Calculated properties

A (010)-oriented surface of PdMo2Hf3 (Cmmm, no. 65) (6.9 Å film) was studied in r²SCAN, where its work function equals 4.52 eV.
Within LDA, a (001)-oriented surface of NbTa2C3 (Cmcm, no. 63) (4.4 Å film) is found to have a work function of 3.81 eV.